{"compound": "MoS2", "system": "Mo-site Re (ReMo) in a sheet, 14.3% Re", "method": "TPSS", "remark": "doubtful: the moment doesn't fit the electron count, so bands are partly filled on this k-mesh", "total spin moment per cell [μ_B]": 0.556, "largest atomic spin magnetic moment [μ_B]": 0.206}
{"compound": "cubic PtTiSi", "space_group": "#216", "system": "neutral Li in an interstitial position (Li_i), 24-atom cell", "method": "HSE06 hybrid DFT", "remark": "doubtful", "total spin moment per cell [μ_B]": 0.013, "largest atomic spin magnetic moment [μ_B]": 0.002}
{"compound": "rhombohedral Ga3ScO6", "space_group": "#146", "system": "neutral Ga-site vacancy (VGa) (site 3 of 3), 40-atom cell", "method": "DFT (PBE)", "total spin moment per cell [μ_B]": 2.998, "largest atomic spin magnetic moment [μ_B]": 0.414}
{"compound": "monoclinic Ta2AlLaO8", "space_group": "#5", "system": "neutral Ta-site vacancy (VTa) (6-fold site), 36-atom cell", "method": "RPBE", "total spin moment per cell [μ_B]": 1, "largest atomic spin magnetic moment [μ_B]": 0.143}